{"compound": "Cu₃Sn", "space_group": "No. 194", "method": "SCAN+rVV10", "density of states within about 0.4 eV of the Fermi energy [states/eV per atom]": 0.273}
{"compound": "Mo₂Pd₃Au₃", "space_group": "No. 59", "system": "(2+2) SL", "method": "DFT-PBEsol", "density of states within about 0.4 eV of the Fermi energy [states/eV per atom]": 1.046, "spin polarisation near the Fermi level [%]": 5.82, "largest local spin magnetic moment μ_spin [μ_B]": 0.595}
{"compound": "Fe₂InS₂", "space_group": "No. 139", "method": "DFT-HSE06", "density of states within about 0.4 eV of the Fermi energy [states/eV per atom]": 0.225}
{"compound": "Li₂WS₃", "space_group": "No. 167", "method": "OFR2", "density of states within about 0.4 eV of the Fermi energy [states/eV per atom]": 0.538}